DFT results

We ran r2SCAN meta-GGA on 1T-PdSe₂ (sheared by +2.4% between the [0001] and [11̄00] axes) and found that its density of states within about 0.2 eV of the Fermi level is 0.374 states/eV per atom, its mean Fermi velocity is 4.994 10⁵ m/s, its energy relative to the unstrained cell is 0.576 meV/atom and its shear stress is 0.345 GPa.